| Compound | Symmetry | Case | Functional | Remark | Result |
|---|---|---|---|---|---|
| VNO2F6 | Cmmm | - | optPBE-vdW | - | lowest Γ-point phonon frequency excluding acoustic modes (imaginary reported as negative) 21.56 cm^-1 |
| CuIrHf | Cmcm | - | PBEsol | - | lowest Γ-point phonon frequency excluding acoustic modes (imaginary reported as negative) 85.22 cm^-1 |
| GaIr2Mg | P4/mmm | -0.75% isotropic strain within the (100) plane | PET-OMAD-S (machine-learned potential) | - | lowest Γ-point phonon frequency excluding acoustic modes (imaginary reported as negative) 81.66 cm^-1 |
| HgP2 | P63/mmc | at 8 GPa | vdW-DF | doubtful: it relaxed to a cell whose proportions differ from the given one's by over 8% | lowest Γ-point phonon frequency excluding acoustic modes (imaginary reported as negative) 34.33 cm^-1 |
| BeCd4Se3Te2 | Imm2 | at 2 GPa | r²SCAN | - | lowest Γ-point phonon frequency excluding acoustic modes (imaginary reported as negative) 23.64 cm^-1 |
| Sn5GeSe6 | C2/m | - | PBEsol | - | lowest Γ-point phonon frequency excluding acoustic modes (imaginary reported as negative) -38.37 cm^-1 |
| La2Fe2Al2C | C2/m | +1.6% biaxial strain in the (001) plane, other dimensions held | SevenNet-l3i5 (machine-learned potential) | - | lowest Γ-point phonon frequency excluding acoustic modes (imaginary reported as negative) 85.82 cm^-1 |
| SnPd5Se2 | I4/mmm | - | rVV10 | - | lowest Γ-point phonon frequency excluding acoustic modes (imaginary reported as negative) 60.06 cm^-1 |
| Al4Pt3Co | R3 | - | PET-OMat-S (machine-learned potential) | - | lowest Γ-point phonon frequency excluding acoustic modes (imaginary reported as negative) 92.51 cm^-1 |
| KPH2 | Imm2 | - | SOGGA | - | lowest Γ-point phonon frequency excluding acoustic modes (imaginary reported as negative) 105.3 cm^-1 |
| AlNbTaTi | F-43m | cell parameters taken from TiTaMoAl | PBEsol | - | lowest Γ-point phonon frequency excluding acoustic modes (imaginary reported as negative) 150.5 cm^-1 |
| anti-CdI2-type Ti2O | - | -2% uniaxial strain parallel to [1-100] | SevenNet-l3i5 (machine-learned potential) | - | lowest Γ-point phonon frequency excluding acoustic modes (imaginary reported as negative) 187.5 cm^-1 |
| SnZnAg2S4 | Pc | - | PET-MAD-S 1.6 (machine-learned potential) | - | lowest Γ-point phonon frequency excluding acoustic modes (imaginary reported as negative) 28.81 cm^-1 |
| IrMo3 | Pm-3n | +1% uniaxial strain parallel to [111] | PET-OMat-S (machine-learned potential) | - | lowest Γ-point phonon frequency excluding acoustic modes (imaginary reported as negative) 92.22 cm^-1 |
| Zn2K3RbAs2H2 | Pm | -3.6% uniaxial strain parallel to [001] | r²SCAN | - | lowest Γ-point phonon frequency excluding acoustic modes (imaginary reported as negative) 49.39 cm^-1; average electronic part of the relative permittivity 5.231; long-wavelength index of refraction (isotropic average) 2.287 |
| AlIn3Sb4 | I-42m | - | PBEsol | - | lowest Γ-point phonon frequency excluding acoustic modes (imaginary reported as negative) 40.38 cm^-1; direction-averaged lattice contribution to the thermal conductivity at 300 K 10.13 W m-1 K-1; phonon thermal conductivity perpendicular to the c-axis at 300 K 10.39 W m-1 K-1; lattice thermal conductivity parallel to c (300 K) 9.598 W m-1 K-1; lattice thermal conductivity (κ_xx + κ_yy + κ_zz)/3 at 300 K with one isotope per element 10.18 W m-1 K-1 |